First-principles data

Zr4Fe7Ge6 in Im-3m, no. 229; MACE-MPA-0 (machine-learned potential); Hill shear modulus 77.98 GPa; E_VRH 196.4 GPa; second-order elastic constant C11 229.3 GPa; second-order elastic constant C12 89.33 GPa; second-order elastic constant C44 83.81 GPa; Voigt-Reuss-Hill Poisson ratio ν_VRH 0.259